Computed values

Formula  Symmetry  Functional  Remark  Mixing energy relative to Ga2AlP3 and Ga2AlAs3 in the I-4m2 structure [meV/atom]
Ga4Al2As5P  #21  HSE06  doubtful: it includes the strain energy of another functional's geometry  6.669